Computed values

With HSE06 on r2SCAN geometries, we obtain for a Ga atom (bonded to 4 O at 1.84 to 1.86 Å) in Ga₂O₃ (amorphous) (defect-free, melt-quenched sample 4) (remark: such values missed their lab check; a learned potential made the glass) a quadrupole coupling C_Q of ⁷¹Ga of 13.6 MHz.